crystal & system & functional & remark & 0 K thermochemical threshold energy [eV] \\
\hline
the gas-phase dissociative ionization e⁻ + GaH2(NH3) → GaH(NH3) + H⁺ + 2 e⁻ & - & ωB97M-V//ωB97X-D3(BJ) & not checked against measurements & 15.36 \\
the gas-phase dissociative ionization e⁻ + WH2F3 → WH2F2 + F⁺ + 2 e⁻ & - & B2GP-PLYP-D3(BJ)//ωB97X-D3(BJ) & not checked against measurements; a ground state's spin is unsure & 22.13 \\
gas-phase electron-impact dissociative ionization RhI + e⁻ → Rh⁺ + I + 2e⁻ & - & B2GP-PLYP-D3(BJ)//ωB97X-D3(BJ) & not checked against measurements; includes a large, rough spin-orbit shift; an atom's spin-orbit lowering may be too small & 10.04 \\
gas-phase dissociative ionization e⁻ + TeCl(SMe) → Te(SMe) + Cl⁺ + 2 e⁻ & - & ωB97M-V//ωB97X-D3(BJ) & not checked against measurements & 15.59 \\
the gas-phase dissociative electron attachment e⁻ + CHBr → CH + Br⁻ & - & ωB97M-V//ωB97X-D3(BJ) & not checked against measurements; a ground state's spin is unsure & 0.08 \\
the gas-phase ion-pair formation e⁻ + AlHFCl → AlHF⁺ + Cl⁻ + e⁻ & - & ωB97M-V//ωB97X-D3(BJ) & not checked against measurements & 9.20 \\
gas-phase dissociative ionization e⁻ + MoMe2 → MoMe + CH3⁺ + 2 e⁻ & - & r²SCAN-D4//ωB97X-D3(BJ) & not checked against measurements & 12.35 \\
gas-phase dissociative ionization e⁻ + HfCl(OMe)2 → Hf(OMe)2 + Cl⁺ + 2 e⁻ & - & CCSD(T)//ωB97X-D3(BJ) & not checked against measurements & 17.86 \\
ZrI$_2$⁻ formation by electron attachment to gas-phase ZrI$_3$ with loss of a neutral iodine atom & - & PBE0-D3(BJ)//ωB97X-D3(BJ) & not checked against measurements; includes a large, rough spin-orbit shift; a ground state's spin is unsure & 2.23 \\
gas-phase dissociative ionization e⁻ + SiH3(vinyl) → SiH3⁺ + C2H3 + 2 e⁻ & - & B2GP-PLYP-D3(BJ)//ωB97X-D3(BJ) & not checked against measurements & 12.08 \\
dissociative electron attachment to gas-phase AlCl(OH)$_2$ producing AlCl(OH)⁻ and OH & - & B2GP-PLYP-D3(BJ)//ωB97X-D3(BJ) & not checked against measurements & 3.58 \\
gas-phase dissociative ionization e⁻ + ZrCpCl → ZrCp⁺ + Cl + 2 e⁻ & - & CCSD(T)//ωB97X-D3(BJ) & not checked against measurements & 11.10 \\
the gas-phase dissociative ionization e⁻ + Si(nPr)Cl → Si(nPr) + Cl⁺ + 2 e⁻ & - & PBE0-D3(BJ)//ωB97X-D3(BJ) & not checked against measurements & 17.45 \\
ion-pair production in the gas phase (e + RuOI$_2$ → RuI$_2$⁺ + O⁻ + e) & - & r²SCAN-D4//ωB97X-D3(BJ) & not checked against measurements; a ground state's spin is unsure & 11.78 \\
gas-phase ion-pair formation e⁻ + GaMe(NEt2) → GaMe⁺ + NEt2⁻ + e⁻ & - & ωB97M-V//ωB97X-D3(BJ) & not checked against measurements & 8.58 \\
gas-phase dissociative ionization e⁻ + AlMeI2 → AlI2⁺ + CH3 + 2 e⁻ & - & B2GP-PLYP-D3(BJ)//ωB97X-D3(BJ) & not checked against measurements & 10.43 \\
CFICF⁻ formation by electron attachment to gas-phase C$_2$F$_3$I with loss of a neutral fluorine atom & parent molecule: trifluoroiodoethylene & ωB97M-V//ωB97X-D3(BJ) & not checked against measurements & 2.75 \\
e + WCl$_2$(NH$_2$) → NH$_2$ + WCl$_2$+ + 2e (dissociative ionization, gas phase) & - & CCSD(T)//ωB97X-D3(BJ) & not checked against measurements & 12.22 \\
gas-phase dissociative ionization e⁻ + WO2(OH)(OtBu) → WO(OH)(OtBu)⁺ + O + 2 e⁻ & - & ωB97M-V//ωB97X-D3(BJ) & not checked against measurements & 14.16 \\
dissociative ionization of gas-phase P(O)H by electron impact to give PO⁺ + H + 2e⁻ & - & CCSD(T)//ωB97X-D3(BJ) & not checked against measurements & 11.15 \\
reaction Mo(C$_4$H$_6$)(CO)$_4$(g) + e⁻ → Mo(C$_4$H$_6$)(CO)$_3$(g) + CO⁺(g) + 2e⁻ & ligand: butadiene & PBE0-D3(BJ)//ωB97X-D3(BJ) & not checked against measurements & 15.41 \\
gas-phase dissociative electron attachment e⁻ + GaH2Ph → GaHPh⁻ + H & - & PBE0-D3(BJ)//ωB97X-D3(BJ) & not checked against measurements & 2.06 \\
gas-phase dissociative electron attachment e⁻ + SnCl4(NHMe2) → SnCl4⁻ + HNMe2 & - & PBE0-D3(BJ)//ωB97X-D3(BJ) & not checked against measurements & -1.66 \\
AlCl⁻ formation by electron attachment to gas-phase AlClBr with loss of a neutral bromine atom & - & B2GP-PLYP-D3(BJ)//ωB97X-D3(BJ) & not checked against measurements & 2.25 \\